{"compound": "dried amorphous SiO2, with strained, exposed Si and 1.4 free OH per nm²", "system": "C atom (bonded to 3 H and C; one of 3 alike) of intact adsorbed (3-aminopropyl)triethoxysilane, coverage 0.69 per nm²", "method": "HSE06 ΔSCF on r2SCAN+rVV10 geometries", "remark": "not checked against measurements; one small patch, and a learned potential made the glass; the surface is metastable, as it has a lower form", "core-level C 1s binding-energy shift (relative to C bonded to 3 H and C in gaseous APTES) [eV]": 0.65}
{"compound": "beta-Si3N4", "space_group": "P63/m, no. 176", "system": "Pb-for-Si substitution, charge -1, spin 1/2, about Cs symmetry, nucleus: N with 2 Si at 1.65 to 1.66 Å and 1 Pb at 2.15 Å, 2.15 Å from the atom with the most spin, mean of 2 alike", "method": "PBEsol on HSE06 geometries", "remark": "this charge is never the stable one", "a_iso(¹⁴N) [MHz]": 56.0, "¹⁴N anisotropic hyperfine constant b (A∥ = a + 2b) [MHz]": 8.48, "quadrupolar coupling constant CQ for nitrogen-14 [MHz]": -1.75, "integrated spin magnetization in the atom's Voronoi volume [electrons]": 0.172}
{"compound": "amorphous Ga-Zn oxide (Ga:Zn = 2:1)", "system": "O atom (bonded to 2 Ga and 1 Zn; 2.75 Å from the defect) at an O vacancy holding two H (charge 0; as two H on metals; the missing O was bonded to 2 Ga and 1 Zn; nearest metals Ga at 1.7 Å, Ga at 1.9 Å, Zn at 2.0 Å, Zn at 3.0 Å and Ga at 3.1 Å)", "method": "r²SCAN", "remark": "not checked against measurements; a learned potential made the glass; with the core hole its sign may differ", "initial-state contribution to the O 1s binding energy shift from the average over O atoms in the defect-free film [eV]": -0.03, "defect-induced initial-state shift in the O 1s binding energy of the same atom [eV]": 0.07}
{"compound": "breakup of surface-bound HCOOH into adsorbed HCO and OH fragments on the (321) face of molybdenum already carrying 1.2 C6H6 per square nanometer", "system": "slab area 1.67 × 10⁻¹⁴ cm² per cell", "method": "r2SCAN+rVV10//rev-vdW-DF2", "remark": "the same calculation in rev-vdW-DF2 missed its lab check on clean surfaces' barriers; the clean surface's cell may differ in width", "change in transition-state energy from the clean surface, with both energies relative to the gas [eV]": -0.02}
{"compound": "reconstruction of clean monoclinic HfO2(001) in which 2 Cl were then put in place of O at 2.8 per nm²", "system": "recoil ejection of HfCl2 from the surface, whole-group outward normal kick of HfCl2 (shared ligands counted), surface bonds 3 Hf-O + 2 Cl-Hf, Hf depth 2.27 Å below the highest atom, 1.06 nm² cell at 0 K", "method": "r²SCAN", "mean Bader charge ⟨q_O⟩ of its bonding partners before the recoil [e]": -1.26}
{"compound": "hydroxyl-covered (0001) face of alpha-Al2O3 with 15.3 bridged OH groups/nm²", "system": "band of the Ru-C stretch of CH bonded to two C and Ru (mixed with the skeletal bend at CH bonded to two C and Ru; the lower in wavenumber of 2 such; one mode per cell) at the reacting site after the step Ru(chd)(CO)3 → Ru(chd)(CO)2* + CO (chd = 1,3-cyclohexadiene), computational cell 1.4 nm² in area", "method": "GGA-PBEsol", "remark": "such values missed their lab check in r2SCAN+rVV10; the product may have lower forms", "harm. freq. [cm⁻¹]": 388}
{"compound": "h-BN", "system": "C-Be pair (C_N–Be_B), at the measured lattice, charge 0, spin 1, about C2v symmetry, nucleus: C with 2 B at 1.50 Å and 1 Be at 1.76 Å, part of the defect and with the most spin", "method": "PBEsol on HSE06 geometries", "remark": "the ground state is unsure", "¹³C Fermi contact term a [MHz]": 26.0, "anisotropic ¹³C HFC A_aniso (A∥ = A_iso + 2A_aniso) [MHz]": -29.1, "integrated spin magnetization in the atom's Voronoi volume [electrons]": 1.112}
{"compound": "gas-phase ligand-exchange reaction TaI5 + SiCl4 → TaClI4 + SiCl3I", "method": "ωB97X-D3(BJ)", "Ta–Cl internuclear separation for the new bond in the first-listed product [Å]": 2.31, "Mayer bond order between the newly bonded Ta and Cl atoms in the first product": 1.17, "q_Hirshfeld(Ta) in product 1 [e]": 0.38, "r_Si–I (new bond in product 2) [Å]": 2.39, "Mayer bond order of the new Si-I bond in the second product": 1.24, "partial atomic charge of silicon in the second product (Hirshfeld method) [e]": 0.29}